Computed values

We ran rev-vdW-DF2 on Zr₃SnS₈ (Cm, No. 8) and found that its energy of mixing from SnS2 and ZrS2 in the P63mc structure is 34.20 meV/atom.